First-principles data

| Crystal | Space group | System | Method | Result | experiment |
|---|---|---|---|---|---|
| GeO2 | Pna21 | neutral oxygen self-interstitial, oxygen-rich, 24 atoms/cell | PBEsol | defect formation energy 1.68 eV | - |
| Ba2LaRuS3O3 | Fmm2 | - | PBEsol | average volume per atom 20.2 Å3/atom | - |
| Ca2Nb2O7 | Fd-3m | silicon substituting for niobium, 1 in every 8 substituted | HSE06 | computed maximum gap around the Fermi energy 3.077 eV; computed HOMO-LUMO energy gap ΔEHL 0.000 eV; net spin magnetic moment per cell 1 μB; maximum local spin moment 0.209 μB | undoped Ca2Nb2O7 (phase not stated): band gap = 4.3 eV (powder) |
| V2IrTe6(100) | C2/m | film 9.6 angstroms in thickness | PBEsol+DMFT | largest long-lived d-shell local moment in the paramagnetic state 2.547 μB; maximum short-time (τ = 0) d-shell moment 2.883 μB | - |
| FeCo2Pt | P4mm | neutral cobalt monovacancy (next to 8 Co and 4 Fe), 32 atoms per supercell | PBEsol+DMFT | largest long-lived d-shell local moment in the paramagnetic state 2.463 μB; maximum short-time (τ = 0) d-shell moment 2.740 μB | - |
| HfZrSe3Te | C2/m | freestanding sheet, 1L | LDA | EA 5.41 eV | - |
| LaY2B6 | R-3m | - | r²SCAN-L | DOS within ~0.4 eV of EF 0.385 states/eV per atom; excess enthalpy over a mechanical mixture of P6/mmm YB2 and P6/mmm LaB2 47.28 meV/atom | - |
| NiSn4 | P4/nbm | aluminum substituting for tin, 6.25% Al substitution | PBEsol | DOS within ~0.4 eV of EF 0.443 states/eV per atom | - |